Computed values

Formula; Space group; Method; Energy of formation [eV per atom]
KAsTe3; Immm; GGA-PBEsol; -0.20
Hf3NbMn4; Pmmm, No. 47; MACE-MPA-0 (machine-learned potential); -0.19
TaReTe4; Pmma, No. 51; DFT-LDA; -0.23
C6H9TlF3NO; P21/c; r2SCAN+D3(BJ); -0.59